First-principles data

At the DFT-r2SCAN level, rhombohedral BaNiRh2 in R3m shows a formation energy of -0.1 eV/atom.

According to DFT-r2SCAN, orthorhombic Cu5Si2 in Cmcm has a formation energy of 0.0 eV/atom.

According to DFT-r2SCAN, HfRh4Zn3 in R-3m has a formation energy of -0.7 eV/atom.

According to r2SCAN+rVV10, monoclinic CaB12Cl12 in C2/c has a formation energy of -1.0 eV/atom.

At the DFT-r2SCAN level, tetragonal TiVAl2 in P4/mmm shows a formation energy of -0.4 eV/atom.

According to r2SCAN+U, Ba7Ca2Mn3Cr2O20 in C2/m has a formation energy of -2.7 eV/atom.

At the DFT-r2SCAN level, trigonal Rb3LaPu2O9 in P3m1 shows a formation energy of -2.7 eV/atom.

According to DFT-r2SCAN, orthorhombic NiPdPt in Cmcm has a formation energy of 0.0 eV/atom.

At the DFT-r2SCAN level, Ni5GeSb in P4/mmm shows a formation energy of -0.2 eV/atom.

According to DFT-r2SCAN, WMoCr2 in P4/mmm has a formation energy of 0.2 eV/atom.

At the DFT-r2SCAN level, Ac2GaAlO6 in Fm-3m shows a formation energy of -3.3 eV/atom.

At the DFT-r2SCAN level, tetragonal WCr2Ga in P4/mmm shows a formation energy of 0.1 eV/atom.